Computed values

- uncovered (111) face of CoSi₂ with a terminal silicon–cobalt–silicon trilayer, surface Si atom (bonded to 3 Co and 3 Si, and to S of the adsorbate; level with the adsorbate-free surface's top heavy atom) beside reacted H2S (split into SH (on Co and Si) and H (on Co)), θ = 0.91 nm⁻²: r²SCAN+rVV10 (remark: other products may be lower) d_min(Si–Co) 2.22 Å, max. Si-Co bond distance 2.32 Å, minimum Si–Si bond length 2.58 Å, longest Si–Si bond length 2.59 Å, Si(surface)-S(adsorbate) bond distance 2.21 Å